We ran rev-vdW-DF2 on the band of the Si-O stretch of O bonded to Hf and Si (mixed with the Hf-O stretch of O bonded to Hf and Si; one mode per cell) at the reacting site before the step O-Hf(C5H5)2Cl* + H2O → O-Hf(C5H5)2(OH)* + HCl (earlier: HfCp2Cl2 binds at O-H and loses Cl as HCl) on low-cristobalite SiO2(101) (single-silanol coverage: 4.9 nm⁻²) (simulation cell of 1.6 nm²) (remark: not checked against measurements) and found that its IR intensity per cell with the field normal to the surface is 420 km/mol. We ran harmonic transition-state theory on optB88-vdW//rev-vdW-DF2 on the elementary step Rh(C2H4)2(acac)* → Rh(C2H4)2* + acac* over the Rh(100) slab (acac: acetylacetonate) (remark: the same calculation in rev-vdW-DF2 missed its lab check on barriers; DFT didn't follow the whole path) and found that its log₁₀ of the forward rate constant kf (s⁻¹) at 200 °C is 6.3, its log₁₀ of the forward rate constant kf (s⁻¹) at 300 °C is 7.6, its log₁₀ of the forward rate constant kf (s⁻¹) at 400 °C is 8.6, its log10 kb (s⁻¹ per site, unit coverages) at 300 °C is -0.2 and its base-10 logarithm of the reactive sticking coefficient at 300 °C is 0.0. When a Ga atom (neighbours O at 1.82, 1.86 and 1.92 Å; H at 1.57 Å; nearest metal Ga at 3.06 Å; 1.57 Å from the defect) at an O vacancy holding one H (charge -1; as H on metal; the missing O was bonded to 1 In and 2 Ga; nearest metals Ga at 1.8 Å, In at 2.1 Å, Ga at 2.4 Å, In at 3.0 Å and Ga at 3.6 Å) in amorphous In-Ga oxide (In:Ga = 1:2) is calculated with LAK ΔSCF on r²SCAN geometries (remark: not checked against measurements; a learned potential made the glass; it may ionize in a larger cell; metals trap two of the electrons, and in HSE06 such forms are almost never as stable as charge +1; without the cell's charged background, about 0.2 eV higher per unit of positive charge), the Ga 2p XPS binding energy shift vs. the mean over Ga atoms in the defect-free film is -0.21 eV. We ran DD-PBE0 on HSE06 geometries on the nitrogen–zirconium complex (N_O–Zr_Hf) in o-HfO2 (Pca2_1) (charge 0, spin 1/2, on the O site with 3 Hf at a mean 2.10 Å, about C1 symmetry, nucleus: Hf with 1 N at 2.10 Å and 6 O at 2.11 to 2.24 Å, 2.1 Å from the atom with the most spin) (remark: the electron may be partly the host's own) and found that its site spin magnetisation (Voronoi-cell integration) is -0.002 electrons. We ran transition-state theory on HSE06-D3(BJ)//r²SCAN+rVV10 with a ωB97M-V cluster correction on the reaction C3H7* → H* + C3H6(g) (β-hydride elimination; the group's β H atom goes to the Si atom that bore the alkyl) at the two atoms of one dimer (Si-C3H7 and Si-H) on otherwise saturated H/Si(001)-(2×1) surface (simulation cell of area 2.36 nm²) (remark: not checked against measurements) and found that its log10 of the first-order rate constant for barrier crossing in 1/s at 400 °C is -10.9, its log10 of the first-order rate constant for barrier crossing in 1/s at 600 °C is -5.3, its log10 of the first-order rate constant for barrier crossing in 1/s at 800 °C is -1.7 and its log10 of the first-order rate constant for barrier crossing in 1/s at 1000 °C is 0.8. We ran DFT-r2SCAN on a Ga atom (bonded to 4 O; 3.29 Å from the defect) at an O vacancy (charge +2; the missing O was bonded to 2 Ga and 1 Zn; nearest metals Zn at 2.3 Å, Ga at 2.9 Å, Ga at 2.9 Å, Zn at 3.0 Å and Zn at 3.2 Å) in a-Ga-Zn-O (cation ratio Ga:Zn = 1:5) (remark: not checked against measurements; a learned potential made the glass; includes a lasting rearrangement of the glass; without the cell's charged background, about 0.2 eV higher per unit of positive charge; with the core hole its sign may differ) and found that its Ga 1s BE shift (initial state only) vs. mean Ga BE of the defect-free film is 0.22 eV and its Ga 1s binding energy shift in the initial-state approximation, relative to the same atom without the defect is 0.20 eV. When a C atom (in a molecule with no bond to the surface; bonded to 3 H and Ga; C-Ga 1.92 Å) of intact adsorbed GaMe3 on bare β-Si3N4(10-10) (coverage 0.76 per nm²) is calculated with r²SCAN ΔSCF on r²SCAN+rVV10 geometries (remark: not checked against measurements; partly dissociated, with a bond stretched by over 18%; at best metastable, as a reacted form is lower), the initial-state C 1s CLS vs. C bonded to 3 H and Ga in gas-phase GaMe3 is 3.56 eV. We ran harmonic transition-state theory on RPBE//rev-vdW-DF2 on the surface reaction Mo((CH3)3CN)2(N(CH3)2)2* -> Mo((CH3)3CN)2(CH3NCH2)(N(CH3)2)* + H* on CN/Mo(110) at 4.6 CN per nm² (A = 1.75 nm²) (remark: the layer rearranges into a higher form than its reference, and a lower one may exist; the surface itself rearranges) and found that its log10 kb (s⁻¹ per site, unit coverages) at 300 °C is -0.3.